Calculated properties

[r2SCAN meta-GGA] RuAsO4 [I41md], at 300 K: third- to second-order force ratio F3/F2 in percent at classical thermal displacements = 12, percent of heat-carrying phonon scattering due to four-phonon processes = 8, percentage of lattice thermal conductivity from wave-like tunnelling = 3